Simulation summary

[r2SCAN] Ta4FeP (P4/mcc, no. 124) (remark: the magnetic order is undecided): net magnetization = 0.00 μB per atom
[r2SCAN] Ni2AlGeSi2 (R3m, no. 160): net magnetization = 0.00 μB per atom
[r2SCAN] Li2TiWO6 (R3, no. 146): net magnetization = 0.00 μB per atom
[r2SCAN] Sc4PtSi (P21/m, no. 11): net magnetization = 0.28 μB per atom
[r2SCAN] BaTh2SeS4 (I4/mcm): net magnetization = 0.00 μB per atom
[r2SCAN+rVV10] KVBr3 (Pnma, no. 62): net magnetization = 0.00 μB per atom
[r2SCAN] Na2SiH6 (Fm-3m, no. 225): net magnetization = 0.00 μB per atom
[PBE] double perovskite Ca2LuTaO6: net magnetization = 0.00 μB per atom
[PBE] ZnTe (C2/c, no. 15): net magnetization = 0.00 μB per atom
[HSE06] MgHf2CN2 (P-3m1, no. 164): net magnetization = 0.00 μB per atom
[r2SCAN] MgIn2ZrN4 (Pmn21): net magnetization = 0.00 μB per atom
[r2SCAN+U+rVV10] CrMoBr6 (P42/m, no. 84): net magnetization = 0.00 μB per atom
[r2SCAN+rVV10] BaLa2O4 (Cc, no. 9): net magnetization = 0.00 μB per atom
[PBE] CaHf(BO3)2 (Pmn21): net magnetization = 0.00 μB per atom
[HSE06] Ag3HgF3 (R3m, no. 160): net magnetization = 0.00 μB per atom
[HSEsol] Cu2ZnSiSe4 (Pmn21): net magnetization = 0.00 μB per atom